DFT results

Calculations on ordered Hg0.5Zn0.5Se0.5Te0.5 [P3m1, No. 156] with HISS yield a theoretical direct band gap of 0.492 eV.
With MACE-MPA-0 (machine-learned potential), we obtain for SnSi2O6 [Ima2, No. 46] a wavenumber of the lowest-lying optical phonon at the Brillouin zone centre (negative if imaginary) of -53.68 cm⁻¹.
Calculations on Ti3MoSi2 [P-3m1] with PBEsol (remark: without LO-TO splitting) yield an ω_max(Γ) of 393 cm⁻¹.
With HISS, we obtain for HfMoGe [Pnma] a theoretical E_gap of 0.00 eV.
With revTPSS, we obtain for CrB4 [Immm] (+1.6% uniaxial strain along [100]) a mean density of states in a window of roughly ±0.2 eV centred on EF of 0.127 states/eV per atom.
Calculations on ordered Mg0.5Zn0.5O [P-6m2, No. 187] (at 3 GPa) with WC yield an atomic volume of 11.0 Å^3/atom.
Calculations on Sc2Au3Ag [P4mm] with HSE06 yield an atomic volume of 18.4 Å^3/atom.
With PBEsol, we obtain for ordered Sc0.25In0.5Al0.25N [R-3m, No. 166] a conduction-band effective mass of 0.49 m₀.
With PBEsol+D3(BJ), we obtain for Sb2S2Se [R3m] a formation energy per atom of -0.44 eV per atom.
Calculations on Hf2BTe [R-3m, No. 166] with PBEsol yield a room-temperature resistivity of 26.5 μΩ·cm.
Calculations on YSeI [Pmmn, No. 59] (-3% (001) biaxial strain, out-of-plane dimension fixed) with LDA (VWN) yield a theoretical direct band gap of 1.842 eV.
Calculations on CdCu2SiSTe2Se [Cm, No. 8] with DD-r²SCANH yield a theoretical E_gap of 1.31 eV.